Computed values

r2SCAN+rVV10 with HSE06 band edges predicts that P vacancy in K3Na2SnP3 (Cmce) (site 16g at 0.16 0.22 0.6) (remark: further charges may be stable) has a PL FWHM (300 K, hole capture, initial charge 0) of 0.28 eV.

RPA+ on r2SCAN's orbitals predicts that Ti migration by the interstitial mechanism in HfSiO4 (zircon-type, charge +2, unpaired electrons: 2) (remark: this method missed its lab check) has a migration barrier along [0 0 1] of 0.33 eV.

r2SCAN with HSE06 band edges predicts that a vacant Mg site in Li4Ca2MgSi2N6 (C2/m, #12) (remark: further charges may be stable) has a number of unpaired electrons (q = 0) of 0.00, a number of unpaired electrons (q = -1) of 1 and a number of unpaired electrons (q = -2) of 0.00.

r²SCAN gives the (10-2) face of Ca3NbO6 (P21/c, #14) (top layer CaO, then O and, on the other side, top layer O, then Ca) a mean surface energy γ of 0.61 J m⁻² and an isotropic part of the mean tensile surface stress of 1.3 N/m.

r²SCAN predicts that a random alloy of Al1.75Co0.25O3 (R-3c) has a formation energy from the elements of -3.05 eV/atom.

r2SCAN with HSE06 band edges gives a vacant F site in cubic KY3F10 (site 48h at 0 0.17 0.17) (remark: further charges may be stable) a number of unpaired electrons (q = +1) of 0.00, a number of unpaired electrons (q = 0) of 1 and a number of unpaired electrons (q = -1) of 0.00.

r2SCAN+rVV10 with HSE06 band edges gives C on O's site in Ta6O13(TeO3)2 (P63/m) (site 12i at 0.06 0.63 0.56) (remark: further charges may be stable) a (+4/-2) level relative to the valence band maximum of 2.38 eV and a (+4/-2) level's depth below the conduction band minimum of 1.95 eV.

HSE06 predicts that Mg substituting for Si complexed with a vacant Si site in 4H-SiC (remark: Mg_Si–v_Si(-2) can rearrange into a lower defect; Mg_Si–v_Si(-3) can rearrange into a lower defect; Mg_Si–v_Si can rearrange into a lower defect) has a (-2/-3) level relative to the valence band maximum of 2.16 eV and a (-2/-3) level's depth below the conduction band minimum of 0.98 eV.

r²SCAN gives the (001) face of ThCr2Si2-type ScCo2Si2 (top layer Si, then 2 Co) a WF of 4.57 eV.

r2SCAN+rVV10 with HSE06 band edges gives Co on Ga's site in chalcopyrite AgGaSe2 (I-42d) (in the growth that favours it most) a charge-state +2 formation energy (EF at the VB maximum) of 1.05 eV, a charge-state 0 formation energy (EF at the VB maximum) of 0.64 eV, a charge-state -1 formation energy (EF at the VB maximum) of 1.13 eV and a charge-state -2 formation energy (EF at the VB maximum) of 3.35 eV.

HSE06 gives the (11-20) face of Cu3VTe3S (R3m, #160) (top layer Te (out of CuTe), then Cu (out of CuTe) and CuVTeS, from the bulk band edges) an ionization potential of 4.63 eV.

HSE06 gives the (3-2-12) face of Sr6YGa(BO3)6 (R-3, #148) (top layer O, then O and 2 O, from the bulk band edges) an electron affinity of 0.59 eV.

r²SCAN gives the (001) surface of CsVO2(SeO3) (P21) (ending in O over Se and O) a surface formation energy of 0.25 J m⁻².

r²SCAN gives the (101) face of BaLa2MnS5 (I4/mcm, #140) (top layer a half layer of S, then S and La, from the bulk band edges) an ionization potential of 5.44 eV.

r²SCAN predicts that the (01-12) face of Sr14Al8Ge3 (R-3, #148) (top layer 2 Sr, then Al) has a WF of 2.57 eV.

r2SCAN+rVV10 with HSE06 band edges predicts that F substituting for Te in CuGa3As2Te2 (P-4m2, #115) (remark: further charges may be stable) has a (+1/-1) level relative to the valence band maximum of 0.59 eV and a (+1/-1) level's depth below the conduction band minimum of 0.34 eV.

HSE06 predicts that the (100) face of WN2 (Fd-3m, #227) (top layer a half layer of N, then W, from the bulk band edges) has an electron affinity of 5.14 eV.

r2SCAN on a learned potential's paths predicts that Mg vacancy diffusion in Mg2GeO4 (Fd-3m, #227) (ion charge: 2, path: the easiest) has an activation energy for migration of 0.79 eV.

r²SCAN gives the (110) surface of HoTi2Ga4 (I4/mmm) (ending in HoGa2 over Ga) a WF of 3.96 eV.

r2SCAN+rVV10 gives the (210) surface of Cs3SbS3 (P213) (ending in Cs over 2 S) a surface formation energy of 0.37 J m⁻².

r²SCAN gives the (10-10) surface of ZrCo3B2 (P6/mmm) (ending in B over 2 Co and, on the other side, ending in ZrCo over B) a mean surface energy γ of 2.69 J m⁻² and an isotropic part of the mean tensile surface stress of 1.9 N/m.

r2SCAN with HSE06 band edges predicts that N substituting for S in ordered Mg0.2Zn0.8S (P3m1, #156) (site 1a at 0 0 0.13, in the growth that favours it most) (remark: further charges may be stable) has a formation energy with the Fermi level at midgap of 1.63 eV.

r2SCAN+rVV10 with HSE06 band edges gives N substituting for Se in Bi3InSn2Se8 (C2/m, #12) (site 4i at 0.34 0 0.32) a (0/-1) level relative to the valence band maximum of 0.00 eV and a (0/-1) level's depth below the conduction band minimum of 0.65 eV.

r²SCAN gives the (0001) face of Zr2InN (R-3m, #166) (top layer In, then Zr) a WF of 4.02 eV.